Simulation summary

the aqueous cleavage of the Ga-O bond of Ga(OH)2(H2O)-OIn(OH)2(H2O) (a cluster model of an oxide of In, Ga, Zn or Sn, such as IGZO or ITO) by HF2⁻ (3 further explicit waters, etchant at 1 mol/L, a path on which the metal first binds the new group) was studied in r²SCAN-D4/SMD//B3LYP-D4 (remark: this method missed its lab check; includes the metal's uptake of water; the metal may hold too few waters; forms with a further bridge, which can be much lower, were left out), where its free energy of intermediate 1 (bond not yet cleaved, new ligand other than water bound to the metal) at 25 °C with respect to the separated reactants equals -72.0 kJ mol⁻¹, its ΔG‡(TS2) with respect to the separated reactants for Ga–F bond formation at 25 °C equals -57.1 kJ mol⁻¹, its ΔG of the second intermediate vs. separated reactants (bond intact, new ligand other than H2O on the metal, 25 °C) equals -82.7 kJ mol⁻¹ and its G_rel of the product complex (25 °C, reference: infinitely separated reactants) equals -60.2 kJ mol⁻¹.

Within ωB97M-V/SMD//B3LYP-D4, the aqueous cleavage of the Si-O bond of Si(OSiH3)2(CH3)-OSiH3 (a cluster model of a low-k organosilicate) by water (helped by F⁻) (3 further explicit waters, etchant at 1 mol/L, associative path) (remark: this method missed its lab check) is found to have a Gibbs free energy of the first intermediate (adduct) relative to the separated reactants at 25 °C of 62.6 kJ mol⁻¹, a ΔG‡ of TS2 (2 H transfers) measured from the separated reactants at 25 °C of 93.2 kJ mol⁻¹, a Gibbs energy ΔG of the 2nd intermediate (addition complex) relative to the infinitely separated reactants at 25 °C of 77.8 kJ mol⁻¹ and a Gibbs energy ΔG at 25 °C of transition state 3 (silicon–oxygen bond cleavage accompanied by hydrogen transfer) referenced to infinitely separated reactants of 79.7 kJ mol⁻¹.

the breaking of the Mo-O bond in a cluster model of MoO3, MoO2(OH)-OMoO2OH, on reaction with H2PO4⁻ in the aqueous phase (3 further explicit waters, etchant at 1 mol/L, a path on which the metal first binds the new group) was studied in ωB97M-V/C-PCM//B3LYP-D4 (remark: this method missed its lab check; includes the metal's uptake of water; the metal may hold too few waters; forms with a further bridge, which can be much lower, were left out), where its free energy of intermediate 1 (bond not yet cleaved, new ligand other than water bound to the metal) at 25 °C with respect to the separated reactants equals -68.2 kJ mol⁻¹, its G_rel of the 2nd TS (H transfer, 25 °C, reference: reactants at infinite separation) equals -38.5 kJ mol⁻¹, its ΔG of the second intermediate vs. separated reactants (bond intact, new ligand other than H2O on the metal, 25 °C) equals -71.5 kJ mol⁻¹ and its ΔG(separated reactants → Mo-O cleavage TS3) at 25 °C equals -36.9 kJ mol⁻¹.

Within ωB97M-V/SMD//B3LYP-D4, hydrolysis of the Si–O bond in Si(OH)3-OSn(OH)3 (tin silicate cluster model) by water in aqueous solution (3 further explicit waters, in pure water, associative path) (remark: this method missed its lab check; includes the metal's uptake of water; the metal may hold too few waters; forms with a further bridge, which can be much lower, were left out) is found to have a Gibbs free energy of the first intermediate (adduct) relative to the separated reactants at 25 °C of 16.9 kJ mol⁻¹, a G_rel of the 2nd TS (H transfer, 25 °C, reference: reactants at infinite separation) of 17.6 kJ mol⁻¹, a Gibbs energy ΔG of the 2nd intermediate (addition complex) relative to the infinitely separated reactants at 25 °C of -0.7 kJ mol⁻¹ and a ΔG(separated reactants → Si-O cleavage TS3) at 25 °C of 8.9 kJ mol⁻¹.

Within ωB97M-V/SMD//B3LYP-D4, wet-etch cleavage of the Si-C bond of SiF3-CF3 by F⁻ in water (cluster stand-in for an as-deposited or plasma-exposed low-k film) (3 further explicit waters, etchant at 1 mol/L, associative path) (remark: this method missed its lab check) is found to have a Gibbs free energy of the first intermediate (adduct) relative to the separated reactants at 25 °C of -86.6 kJ mol⁻¹, a ΔG‡(TS2) with respect to the separated reactants for Si–O bond formation at 25 °C of -74.7 kJ mol⁻¹, a Gibbs energy ΔG of the 2nd intermediate (addition complex) relative to the infinitely separated reactants at 25 °C of -101.8 kJ mol⁻¹, a Gibbs energy of the third transition state relative to the separated reactants (Si-C breaking and H transfer, 25 °C) of 15.3 kJ mol⁻¹ and a G_rel of the product complex (25 °C, reference: infinitely separated reactants) of -181.4 kJ mol⁻¹.

Within LC-ωPBE-D3(BJ)/SMD//B3LYP-D4, the aqueous oxidation of the Si-H bond of Si(SiH3)(CH3)(OH)-H (a cluster model of silicon with carbon) by peracetic acid (3 further explicit waters, etchant at 1 mol/L, multistep oxidation) (remark: this method missed its lab check) is found to have a Gibbs free energy of the first intermediate (adduct) relative to the separated reactants at 25 °C of 84.5 kJ mol⁻¹, a Gibbs energy ΔG of the 2nd intermediate (addition complex) relative to the infinitely separated reactants at 25 °C of 44.5 kJ mol⁻¹ and a Gibbs energy of the third transition state relative to the separated reactants (H-O forms, Si-H breaks, O-O breaks and H transfer, 25 °C) of 126.1 kJ/mol.

Within DLPNO-CCSD(T)/CBS//B3LYP-D4 plus ωB97M-V/SMD solvation, the breaking of the Si-O bond in a cluster model of SiO2, SiF3-OSiH3, on reaction with HF2⁻ in the aqueous phase (1 further explicit water, etchant at 1 mol/L, associative path) (remark: this method missed its lab check; with so few waters the separated reactants lie too high, so the etchant seems too reactive) is found to have a Gibbs free energy of the first intermediate (adduct) relative to the separated reactants at 25 °C of -21.0 kJ mol⁻¹, a ΔG‡(TS2) with respect to the separated reactants for Si–O bond formation at 25 °C of -0.1 kJ mol⁻¹, a Gibbs energy ΔG of the 2nd intermediate (addition complex) relative to the infinitely separated reactants at 25 °C of -6.6 kJ mol⁻¹, a Gibbs energy ΔG at 25 °C of the third TS referenced to the separated reactants (Si–O bond rupture accompanied by 2 hydrogen transfers) of 10.6 kJ mol⁻¹ and a G_rel of the product complex (25 °C, reference: infinitely separated reactants) of -31.3 kJ mol⁻¹.

aqueous Y-O scission with H2O2 as the etching species (no O-O cleavage, YCl2(H2O)-OY(OH)2(H2O) cluster for Y2O3) (3 further explicit waters, etchant at 1 mol/L, a path on which the metal first binds the new group) was studied in r²SCAN-D4/SMD//B3LYP-D4 (remark: this method missed its lab check; a structure keeps a stray imaginary mode; includes the metal's uptake of water; the metal may hold too few waters; forms with a further bridge, which can be much lower, were left out), where its free energy of intermediate 1 (bond not yet cleaved, new ligand other than water bound to the metal) at 25 °C with respect to the separated reactants equals -114.2 kJ mol⁻¹.

the breaking of the Sn-O bond in a cluster model of SnO2, Sn(OH)3-OSn(OH)3, on reaction with HF2⁻ in the aqueous phase (no further explicit waters, etchant at 1 mol/L, a path on which the metal first binds the new group) was studied in LC-ωPBE-D3(BJ)/SMD//B3LYP-D4 (remark: this method missed its lab check; includes the metal's uptake of water; the metal may hold too few waters; with so few waters the separated reactants lie too high, so the etchant seems too reactive; forms with a further bridge, which can be much lower, were left out), where its free energy of intermediate 1 (bond not yet cleaved, new ligand other than water bound to the metal) at 25 °C with respect to the separated reactants equals -54.5 kJ mol⁻¹, its ΔG‡(TS2) with respect to the separated reactants for Sn–F bond formation at 25 °C equals -18.2 kJ mol⁻¹, its ΔG of the second intermediate vs. separated reactants (bond intact, new ligand other than H2O on the metal, 25 °C) equals -85.2 kJ mol⁻¹ and its ΔG‡ for H transfer via TS3 measured from the separated reactants at 25 °C equals -36.0 kJ mol⁻¹.